RPA, on RPBE's structures predicts that the (131) surface plane of orthorhombic RuIr₅ intermetallic (Cmmm) (sites: 1) has a RPA adsorption energy of H₂O of -0.58 eV, a RPA adsorption energy of NH₃ of -1.19 eV and a H₂O adsorption energy minus NH₃ adsorption energy in the random phase approximation of 0.61 eV.